First-principles data

* α-cristobalite SiO2(101) with 4.9 F per nm², etch step (*O)3SiF + H2O(g) → (*O)2SiF(OH) + *OH (H2O breaking the Si-O back bond), 1.63 nm² cell: HSE06-D3(BJ)//r2SCAN+rVV10 with a ωB97M-V cluster correction (remark: r2SCAN+rVV10 missed its lab check on barriers) activation barrier (from the adsorbed state) 1.36 eV, transition-state energy (relative to the separated reactants) 1.08 eV, reverse barrier 0.69 eV, overall barrier (largest rise from any state to a later one) 1.36 eV
* Si(100)-(2×1), with one Cl on each dimer atom, reaction B2H6 → B2H5* + H* (opening one of the surface's Si-Si bonds), 1.18 nm² cell: HSE06-D3(BJ)//r2SCAN+rVV10 (remark: r2SCAN+rVV10 missed its lab check on barriers) activation barrier (from the adsorbed state) 2.58 eV, transition-state energy (relative to the separated reactants) 2.38 eV